Computed values

r2SCAN+U gives CrTiTaO6 (P42nm) a magnetic moment of 0.00 μB/atom.

r2SCANh predicts that Al2VO5 (C2/c) has a volume of 9.1 Å³/atom.